First-principles data

crystal, symmetry, theory, result
Fe(OH)Cl, P-3m1, r2SCAN+rVV10, maximum local magnetic moment 3.47 μ_B; net magnetization 0.00 T; ferromagnetic stabilization energy relative to the lowest competing magnetic order 0.0 meV per magnetic atom
RbCd3InO5, #10, r²SCAN, volume per atom 14.1 A^3/atom